C3Si5 in R3m, No. 160 | GGA-PBE | ρ_calc 2.920 g/cm³ | mean nearest-neighbour distance 1.892 Å | a-axis length 3.177 Å | c 34.45 Å | mean C-site bond distance (CN = 4) 1.886 Å
HfS8Zr3 in Amm2, No. 38 | r2SCAN meta-GGA | ρ_calc 4.743 g/cm³ | mean nearest-neighbour distance 2.532 Å | a-axis length 4.412 Å | b-axis length 8.759 Å | c 12.84 Å | d_avg (S site to first-shell neighbours) 2.830 Å
A15 SiV3 in Pm-3n, No. 223 | GGA-PBE | ρ_calc 5.743 g/cm³ | mean nearest-neighbour distance 2.426 Å | a-axis length 4.712 Å | mean Si-site bond distance (CN = 12) 2.634 Å [experiment: density 5.67 g/cm³ (X-ray), a = 4.725 Å (Cr3Si type, alloy containing 0.29 at.% B)]
L21 GaMnNi2 | GGA-PBEsol | ρ_calc 8.622 g/cm³ | mean nearest-neighbour distance 2.474 Å | a-axis length 5.713 Å | mean Ga-site bond distance (CN = 8) 2.474 Å [experiment: density 8.22 g/cm³ (L2_1, single crystal, X-ray density from cell with a = 5.805 A, X-ray diffraction), a = 5.82 Å (L2_1 austenite)]
Al3BIn2N6 in Cm, No. 8 | GGA-PBEsol | ρ_calc 5.071 g/cm³ | mean nearest-neighbour distance 1.823 Å | a-axis length 11.81 Å | b-axis length 3.139 Å | c 7.373 Å | conventional unit-cell parameter β 103.7 degrees
Ge11Pb5 in P3m1, No. 156 | r2SCAN meta-GGA | ρ_calc 6.737 g/cm³ | mean nearest-neighbour distance 2.585 Å | a-axis length 4.283 Å | c 28.47 Å | mean Pb-site bond distance (CN = 4) 2.692 Å
S2Sn in Fd-3m, No. 227 | PBE+D3(BJ) | ρ_calc 4.380 g/cm³ | mean nearest-neighbour distance 2.580 Å | a-axis length 10.35 Å | d_min(Sn–any atom) 2.580 Å [experiment: S2Sn (α): density 4.5 g/cm³]
GaSe in P63/mmc, No. 194, starting from the wurtzite structure | PBE+D3(BJ) | ρ_calc 5.013 g/cm³ | mean nearest-neighbour distance 2.655 Å | a-axis length 4.598 Å | c 5.380 Å | d_min(Ga–any atom) 2.655 Å [experiment: GaSe (hexagonal, P63/mmc): density 5.03 g/cm³]
GaInTe3 in P63/mmc, No. 194 | r2SCAN meta-GGA | ρ_calc 5.845 g/cm³ | mean nearest-neighbour distance 2.835 Å | a-axis length 4.552 Å | c 17.96 Å | d_avg (Te site to first-shell neighbours) 2.917 Å
LaBiGa2O6 in I-42m | r2SCAN meta-GGA | ρ_calc 8.328 g/cm³ | mean nearest-neighbour distance 2.067 Å | a-axis length 5.446 Å | c 7.844 Å | mean Bi-site bond distance (CN = 4) 2.434 Å
Gd3TiC in Pm-3m | GGA-PBE | ρ_calc 7.034 g/cm³ | mean nearest-neighbour distance 2.711 Å | a-axis length 5.007 Å | mean Ti-site bond distance (CN = 12) 3.540 Å
Bh-ordered CoPt | GGA-PBEsol | ρ_calc 16.06 g/cm³ | mean nearest-neighbour distance 2.616 Å | a-axis length 2.681 Å | c 4.218 Å | mean Pt-site bond distance (CN = 12) 2.649 Å [experiment: CoPt (phase not stated): density 15.74 g/cm³ (annealed, partially ordered)]
Mo3ReS8 in Imm2, No. 44 | PBE+D3(BJ) | ρ_calc 5.896 g/cm³ | mean nearest-neighbour distance 2.392 Å | a-axis length 3.133 Å | b-axis length 24.10 Å | c 5.451 Å | mean Re-site bond distance (CN = 6) 2.393 Å
CoFe2O6Sr3 in P4/mmm, No. 123 | GGA-PBEsol | ρ_calc 5.768 g/cm³ | mean nearest-neighbour distance 2.078 Å | a-axis length 3.826 Å | c 10.41 Å | mean Co-site bond distance (CN = 4) 1.913 Å
Cu2HgS4Si in I-4, No. 82 | GGA-PBE | ρ_calc 5.056 g/cm³ | mean nearest-neighbour distance 2.264 Å | a-axis length 5.412 Å | c 10.85 Å | mean S-site bond distance (CN = 4) 2.354 Å [experiment: Cu2HgS4Si (wurtz-stannite, Pmn21): density 5.218 g/cm³ (300 K, X-ray)]
BiKO2 in R-3m, No. 166 | GGA-PBE | ρ_calc 6.490 g/cm³ | mean nearest-neighbour distance 2.542 Å | a-axis length 3.621 Å | c 18.93 Å | mean K-site bond distance (CN = 6) 2.803 Å
wurtzite InN in P63mc | GGA-PBEsol | ρ_calc 6.946 g/cm³ | mean nearest-neighbour distance 2.153 Å | a-axis length 3.531 Å | c 5.704 Å | mean N-site bond distance (CN = 4) 2.155 Å [experiment: density 6.88 g/cm³, a = 3.533, c = 5.692 Å]
Mg5Se6Te2Zn3 in P1, No. 1, P1 atomic arrangement with 50% mixed pairs | DFT-LDA | ρ_calc 4.263 g/cm³ | mean nearest-neighbour distance 2.495 Å | a-axis length 7.931 Å | b-axis length 7.954 Å | c 8.347 Å
Co3Fe4Pd in Cmmm, No. 65 | GGA-PBE | ρ_calc 8.672 g/cm³ | mean nearest-neighbour distance 2.474 Å | a-axis length 5.843 Å | b-axis length 11.52 Å | c 2.881 Å | mean Pd-site bond distance (CN = 14) 2.722 Å
CdIn in P-6m2, No. 187 | GGA-PBE | ρ_calc 7.356 g/cm³ | mean nearest-neighbour distance 3.280 Å | a-axis length 3.280 Å | c 5.505 Å | mean In-site bond distance (CN = 12) 3.311 Å
Ga3InN6Sb2 in P31m, No. 157 | GGA-PBEsol | ρ_calc 6.296 g/cm³ | mean nearest-neighbour distance 2.008 Å | a-axis length 5.660 Å | c 6.195 Å | mean Sb-site bond distance (CN = 4) 2.340 Å
MgO2Sn in P4/nmm, No. 129 | GGA-PBE | ρ_calc 4.619 g/cm³ | mean nearest-neighbour distance 2.072 Å | a-axis length 3.921 Å | c 8.184 Å
MgPb2S2Se in P3m1, No. 156 | GGA-PBE | ρ_calc 6.454 g/cm³ | mean nearest-neighbour distance 2.852 Å | a-axis length 4.107 Å | c 10.25 Å | mean Mg-site bond distance (CN = 6) 2.768 Å
HfW4Zr in F-43m, No. 216, (001) biaxial strain, ε = +1.5% | GGA-PBE | ρ_calc 14.77 g/cm³ | mean nearest-neighbour distance 2.845 Å | shortest W–X distance (X in the first shell) 2.699 Å | maximum distance from W to its first-shell neighbors 2.741 Å | strain perpendicular to the (001) plane -1.519 %
GeBi2S2Te2 in I-4m2 | GGA-PBE | ρ_calc 6.687 g/cm³ | mean nearest-neighbour distance 2.862 Å | a-axis length 6.019 Å | c 11.11 Å | mean Bi-site bond distance (CN = 6) 3.014 Å
GeSc4Te7 in P-3m1 | rev-vdW-DF2 | ρ_calc 5.429 g/cm³ | mean nearest-neighbour distance 2.887 Å | a-axis length 4.129 Å | mean Sc-site bond distance (CN = 6) 2.942 Å
Ca2O6SnZr in P4/mmm, No. 123 | GGA-PBEsol | ρ_calc 4.786 g/cm³ | mean nearest-neighbour distance 2.191 Å | a-axis length 5.729 Å | c 4.081 Å | mean Ca-site bond distance (CN = 12) 2.872 Å
Co2FeS4 in C2/m, No. 12 | GGA-PBE | ρ_calc 5.113 g/cm³ | mean nearest-neighbour distance 2.244 Å | a-axis length 11.64 Å | b-axis length 3.301 Å | c 5.853 Å | conventional unit-cell parameter β 119.3 degrees
C4Ge4Si5Zr3 in Pm, No. 6 | GGA-PBEsol | ρ_calc 5.255 g/cm³ | mean nearest-neighbour distance 2.123 Å | a-axis length 5.107 Å | b-axis length 3.165 Å | c 14.75 Å | conventional unit-cell parameter β 94.20 degrees
Co2IrTi in P4/mmm, No. 123 | r2SCAN meta-GGA | ρ_calc 12.10 g/cm³ | mean nearest-neighbour distance 2.590 Å | a-axis length 3.662 Å | c 3.662 Å | mean Ti-site bond distance (CN = 12) 2.590 Å
Cd2MgS3 in I-4m2, No. 119 | GGA-PBEsol | ρ_calc 3.981 g/cm³ | mean nearest-neighbour distance 2.486 Å | a-axis length 4.092 Å | c 17.20 Å | mean S-site bond distance (CN = 4) 2.499 Å
CaO6RuSrTa in F-43m, No. 216 | GGA-PBEsol | ρ_calc 6.840 g/cm³ | mean nearest-neighbour distance 2.131 Å | a-axis length 7.890 Å | mean Ru-site bond distance (CN = 6) 1.980 Å